First-principles data

formula, symmetry, theory, remark, energy relative to the diamond structure [meV/atom]
C, "R3̄, No. 148", WC, doubtful: it includes the strain energy of another functional's geometry, 807.7
R8 Sn, -, PBEsol+D3(BJ), doubtful: it includes the strain energy of another functional's geometry, 2.60